First-principles data

Compound & Space group & Method & Formation energy per atom [eV per atom] \\
\hline
Ca$_4$CdF$_{10}$ & No. 166 & r2SCAN meta-GGA & -3.89 \\
K$_3$Tl$_4$InBr$_8$ & No. 166 & r2SCAN+rVV10 & -1.28 \\
Na$_5$InGe$_2$ & No. 11 & r2SCAN meta-GGA & -0.17 \\
Ba1 F5 In1 & P2$_{1}$2$_{1}$2$_{1}$ & r2SCAN meta-GGA & -3.42 \\
AgPb(BF4)F2 & P1 & r2SCAN+rVV10 & -2.50 \\
C$_7$H$_7$Ag$_2$BrO$_8$S & No. 2 & r2SCAN+rVV10 & -0.62 \\
ZnTiV(PO4)3 & Cc & r2SCAN+U & -2.59 \\
EuGaSnH & No. 156 & r2SCAN meta-GGA & -0.55 \\
Tl$_3$Br$_7$F & No. 8 & r2SCAN+rVV10 & -0.72 \\
C7H6Cl3NO & P212121 & r2SCAN+rVV10 & -0.17 \\
C$_{14}$H$_{18}$Cl$_2$N$_2$S$_2$ & No. 14 & r2SCAN+rVV10 & -0.14 \\
La2Fe2GeSi & P4mm & r2SCAN meta-GGA & -0.48 \\
Ru$_4$PdAl$_5$ & No. 123 & r2SCAN meta-GGA & -0.79 \\
Ti5WCo4 & P4/mmm & r2SCAN meta-GGA & -0.30 \\
Cs4SbBr & C2/c & r2SCAN+rVV10 & -1.01 \\
CsMo3O9 & C2/m & r2SCAN+U & -2.01 \\